Q: What does r²SCAN+D3(BJ) give for SrHe2TiF6 (#225)?
A: The theoretical smallest direct gap is 5.496 eV.

Q: What does HSE06 hybrid DFT give for SrIrNi (#74)?
A: The formation energy is -0.12 eV per atom.

Task: estimate the r²SCAN+D3(BJ)-ATM result for Ag4Ge2S4TeSe (#8).
Answer: electron effective mass 0.14 electron masses

Task: estimate the DD-RSH-CAM result for KNaO (#129).
Answer: theoretical smallest direct gap 5.472 eV

Q: What does HSE12 give for Co2Ga2Ge (#164)?
A: The theoretical band gap is 0.00 eV.

Task: estimate the HSE06 hybrid DFT result for Na2HgCl3I (#1) (on the lattice of Ag2HgCl3I).
Answer: theoretical smallest direct gap 3.597 eV

Task: estimate the PET-OMat-S (machine-learned potential) result for TaIrAl (Imma).
Answer: shear modulus (Hill average) 94.64 GPa, Young's modulus (Hill average) 248.4 GPa, Poisson's ratio (Hill average) 0.312, longitudinal speed of sound in a polycrystal 4.929 km/s, transverse speed of sound in a polycrystal 2.575 km/s and elastic Debye temperature 343.8 K

Q: What does DFT (PBEsol) give for Cd2ScIn3O8 (R-3m)?
A: The bulk modulus is 143 GPa.